Calculated properties

LiIn2 (space group Cmcm) was studied in r2SCAN meta-GGA, where its cell volume per atom equals 22.6 Å³/atom.

Within DFT (PBEsol), SrGeH (space group Cmcm) is found to have a volumetric mass density of 4.59 g cm⁻³ and a total density of states (TDOS) at E_F of 0.26 per eV per atom.

Within r2SCAN+rVV10, ZrGeTe3Se (space group P2_1/m) is found to have an in-plane m*_h,min of 0.16 mₑ and an in-plane m*_h,max/m*_h,min of 51.7.

Y2O2(O2) (space group P2_1/c) was studied in r2SCAN+rVV10, where its calculated minimum vertical gap between the valence and conduction bands equals 4.69 eV.

spinel magnesium scandium selenide was studied in r2SCAN+rVV10, where its ΔE_f equals -1.83 eV per atom.

Within vdW-DF-cx, RbAgTe (space group P2_13) is found to have a calculated minimum vertical gap between the valence and conduction bands of 1.23 eV.

Within r2SCAN meta-GGA, KPt2In6Ga3 (space group P6/mmm) is found to have a magnetization M of 0.00 μ_B/atom.

Within DFT (PBE), Pt2GaAl2 (space group P-3m1) is found to have a magnetization M of 0.00 μ_B/atom.

Within r2SCAN+rVV10, chalcopyrite ZnGeAs2 (space group I-42d) is found to have a conduction-band density of states effective mass of 0.05 mₑ, a lightest principal electron mass of 0.05 mₑ, a maximum directional electron effective mass of 0.06 mₑ, a vertical energy gap from the conduction band edge to the next band up of 0.75 eV, a hole density-of-states effective mass of 0.41 mₑ and a m_h* along the lightest direction of 0.26 mₑ. In the lab, it shows a hole mass of 0.4 m_e (chalcopyrite).

Sc2PtAu (space group Fm-3m) was studied in r2SCAN meta-GGA, where its flat-surface solar absorptance equals 37 %, its plasmonic figure of merit −ε′/ε″ at 633 nm equals 0.89, its reflectivity R(λ = 633 nm) equals 57 %, its visible light transmittance of a film 10 nm thick equals 64 %, its polarization contrast in reflectance at 633 nm equals 0 points and its plasma frequency anisotropy ω_p,mid/ω_p,max along the principal axes equals 1.

Within r2SCAN+rVV10, SrBeSiO4 (space group I-4) is found to have a magnetization M of 0.00 μ_B/atom.

Within r2SCAN meta-GGA, PtCdSn (space group P4/nmm) is found to have a flat-surface solar absorptance of 26 %, a plasmonic figure of merit −ε′/ε″ at 633 nm of 1.82, a reflectivity R(λ = 633 nm) of 80 %, a visible light transmittance of a film 10 nm thick of 43 %, a polarization contrast in reflectance at 633 nm of 4 points and a plasma frequency anisotropy ω_p,mid/ω_p,max along the principal axes of 1.

Within r2SCAN+rVV10, Sr2MgO2Cl2 (space group I4/mmm) is found to have a ΔE_f of -2.99 eV per atom.

Within r2SCAN+rVV10, Sr2SnSe3 (space group Imm2) is found to have a volumetric mass density of 4.96 g cm⁻³, a ΔE vs. competing phases of 25 meV atom⁻¹ and a cohesive energy E_c of 4.30 eV per atom.

Within HSE06 hybrid DFT, Bi(C2O4)F (space group C2/m) is found to have a calculated minimum vertical gap between the valence and conduction bands of 4.65 eV.

Within derived from a calculation of effective masses (r2SCAN on HSE06's structure, without spin-orbit coupling), Tl2TiF6 (space group P-3m1) is found to have a ⟨m*⟩(heavier carrier)/⟨m*⟩(lighter carrier) in r2SCAN of 9.61.

Within DD-RSH-CAM with spin-orbit coupling, GeCl3 (space group R-3) is found to have a calculated bandgap difference (lowest direct − fundamental, DD-RSH-CAM) of 0.00 eV.

ordered SeBr1.5Cl1.5 (space group P-1) (element: Se) was studied in r2SCAN, with a core hole, where its average Se 3d5/2 core-electron binding energy (CEBE) in the core-hole approach equals 56.00 eV and its span of 3d5/2 XPS binding energies over all selenium sites equals 0.93 eV.

Within r2SCAN+rVV10, InNbS2 (space group P-6m2) is found to have a ΔE_f of -1.03 eV per atom.

Rb2AgAsCl6 (space group Fm-3m) was studied in r2SCAN meta-GGA, where its conduction-band density of states effective mass equals 0.873 mₑ, its lightest principal electron mass equals 0.35 mₑ, its maximum directional electron effective mass equals 0.35 mₑ, its vertical energy gap from the conduction band edge to the next band up equals 2.29 eV, its hole density-of-states effective mass equals 1.207 mₑ and its m_h* along the lightest direction equals 0.449 mₑ.

Hf2ZrS6 (space group C2/m) was studied in r2SCAN meta-GGA, where its high-frequency dielectric constant ε_∞ equals 7.18, its lowest optic-mode frequency ω_opt,min equals 53 cm⁻¹, its max. Gamma-point phonon frequency (incl. LO/TO splitting) equals 347 cm⁻¹, its highest principal index of refraction equals 2.94 and its max. principal BEC of Zr equals 6.85 e.

Within r2SCAN meta-GGA, BaAuH (space group Cmcm) is found to have a ΔE_f of -0.68 eV per atom.

BiRhS (space group Pca2_1) was studied in r2SCAN+D4, where its conduction-band effective mass equals 0.49 mₑ.

Within a learned potential, which relaxed it where DFT didn't, Na5SiP3 (space group C2/m) is found to have an average atomic volume at the MLIP-relaxed geometry of 20.70 Å³/atom, a ML-potential formation energy at its own relaxed geometry of -0.478 eV per atom and an energy above hull after MLIP-only relaxation of 30 meV atom⁻¹.

HfW2B4 (space group Immm) (wavelength: 450, thickness: 10) was studied in PBEsol, from the optical spectrum, where its free-carrier plasma energy equals 5.82 eV.

LiNiP (space group P4/nmm) was studied in r2SCAN meta-GGA, where its resistivity ρ at 300 K equals 32.9 μΩ-cm.

MgBeSbN3 (space group P2_1) was studied in HSE06 hybrid DFT, where its calculated minimum vertical gap between the valence and conduction bands equals 2.97 eV.

Within r2SCAN meta-GGA, rock salt scandium phosphide is found to have a ρ(300 K) for 8 nm × 8 nm wire from r2SCAN of 61.9 μΩ-cm.

Within r2SCAN+D4, silver sulphate (Ag2SO4) (space group Ccce) is found to have a conduction-band density of states effective mass of 0.60 mₑ, a minimum interband spacing to the next-higher band over near-edge electron states of 1.83 eV, a lightest principal electron mass of 0.47 mₑ, a maximum directional electron effective mass of 0.90 mₑ, a vertical energy gap from the conduction band edge to the next band up of 2.18 eV and a hole density-of-states effective mass of 1.06 mₑ.

KBr2Cl (space group Pnma) was studied in HSE06 hybrid DFT, where its calculated electronic band gap equals 3.50 eV.

Within optB86b-vdW, PbGe2Br3Cl3 (space group P3) is found to have a magnetization M of 0.00 μ_B/atom.

Within r2SCAN meta-GGA, CaAlTeBr3 (space group P3m1) is found to have a volumetric mass density of 3.51 g cm⁻³, a ΔE vs. competing phases of 3 meV atom⁻¹ and a cohesive energy E_c of 3.59 eV per atom.